Computed values

rev-vdW-DF2 run on solid Pd(C10H5F7NO)2 (C10H5F7NO has SMILES [O-]C(=Cc1ccccn1)C(F)(F)C(F)(F)C(F)(F)F), molecular crystal in the P21/c structure, primitive cell of 2 formula units (remark: this method missed its lab check on differences between like compounds; melting and decomposition are ignored; this method overstates metal-organics' vapor pressures, on average over tenfold; a very soft mode may overstate the entropy and pressure; this functional's sublimation energies depend on the pseudopotentials) finished: log10(p_vap/Pa) at 25 °C = -8.8, log10(p_vap/Pa) at 175 °C = 0.4, log10(p_vap/Pa) at 225 °C = 2.2, log10(p_vap/Pa) at 275 °C = 3.7, T_subl at p_sat = 1 Torr = 495 K
r2SCAN+rVV10//rev-vdW-DF2 run on solid Al3(C6H18PSi2)3H6 (C6H18PSi2 has SMILES C[Si](C)(C)[P-][Si](C)(C)C), molecular crystal, space group P63 (remark: the same calculation in rev-vdW-DF2 missed its lab check on differences between like compounds; melting and decomposition are ignored) finished: log10(p_vap/Pa) at 25 °C = -8.9, log10(p_vap/Pa) at 200 °C = 1.3, log10(p_vap/Pa) at 250 °C = 3.0, log10(p_vap/Pa) at 300 °C = 4.3, T_subl at p_sat = 1 Torr = 496 K
r2SCAN+rVV10//rev-vdW-DF2 run on solid Al2Mg(acac)4(OiPr)4, molecular crystal, space group Ccce, 2 formula units per primitive cell (remark: the same calculation in rev-vdW-DF2 missed its lab check on differences between like compounds; melting and decomposition are ignored) finished: log10(p_vap/Pa) at 25 °C = -13.0, log10(p_vap/Pa) at 200 °C = -0.5, log10(p_vap/Pa) at 250 °C = 1.6, log10(p_vap/Pa) at 300 °C = 3.2, T_subl at p_sat = 1 Torr = 539 K
r2SCAN-D4//rev-vdW-DF2 run on solid Sn(C7H5O2)2(Me)2 (C7H5O2 has SMILES O=c1cccccc1[O-]), molecular crystal in the P21/c structure, primitive cell of 4 formula units (remark: the same calculation in rev-vdW-DF2 missed its lab check on differences between like compounds; melting and decomposition are ignored; this method overstates metal-organics' vapor pressures, on average over tenfold) finished: log10(p_vap/Pa) at 25 °C = -4.5, log10(p_vap/Pa) at 125 °C = 1.0, log10(p_vap/Pa) at 175 °C = 2.9, log10(p_vap/Pa) at 225 °C = 4.3, T_subl at p_sat = 1 Torr = 426 K
PBE0-D4//rev-vdW-DF2 run on solid Mn2(C8H6)(CO)6 (C8H6 has SMILES C1=CC2=CC=CC2=C1), molecular crystal, space group P1̄, Z = 1 in the primitive cell (remark: the same calculation in rev-vdW-DF2 missed its lab check on differences between like compounds; melting and decomposition are ignored; this method overstates metal-organics' vapor pressures, on average over tenfold) finished: log10(p_vap/Pa) at 25 °C = -0.6, log10(p_vap/Pa) at 75 °C = 2.0, log10(p_vap/Pa) at 125 °C = 3.9, log10(p_vap/Pa) at 175 °C = 5.4, T_subl at p_sat = 1 Torr = 352 K
rev-vdW-DF2 run on Mo₂Cl₁₀(s), molecular crystal in the P21/c structure, primitive cell of 4 formula units (remark: this method missed its lab check on differences between like compounds; melting and decomposition are ignored; the crystal's vibrations may need more k-points; the crystal's electronic state is unsure; this functional's sublimation energies depend on the pseudopotentials) finished: log10(p_vap/Pa) at 25 °C = -1.7, log10(p_vap/Pa) at 75 °C = 0.7, log10(p_vap/Pa) at 125 °C = 2.4, log10(p_vap/Pa) at 175 °C = 3.8, T_subl at p_sat = 1 Torr = 389 K
r2SCAN-D4//rev-vdW-DF2 run on solid [Cu(acac)2] complex, molecular crystal in the P21/c structure, primitive cell of 2 formula units (remark: the same calculation in rev-vdW-DF2 missed its lab check on differences between like compounds; melting and decomposition are ignored; this method overstates metal-organics' vapor pressures, on average over tenfold) finished: log10(p_vap/Pa) at 100 °C = -0.2, log10(p_vap/Pa) at 150 °C = 1.8
rev-vdW-DF2 run on CdBr₂(s), layered structure, space group R-3m, 1 formula unit per primitive cell (remark: this method missed its lab check on differences between like compounds; melting and decomposition are ignored; the volume may be wrong, to judge by measurements; this functional's sublimation energies depend on the pseudopotentials) finished: log10(p_vap/Pa) at 25 °C = -12.4, log10(p_vap/Pa) at 350 °C = 1.1, log10(p_vap/Pa) at 400 °C = 2.0, log10(p_vap/Pa) at 450 °C = 2.8, T_subl at p_sat = 1 Torr = 681 K